- perovskite-type KTaO3, P4mm film in (001) orientation, strained -2% along both in-plane directions, a ≤ b in the pseudocubic basis: PBEsol (remark: not checked against measurements) mean polar displacement of Ta along a 0.000 Å, mean polar displacement of Ta along b 0.000 Å, mean polar displacement of Ta along c 0.134 Å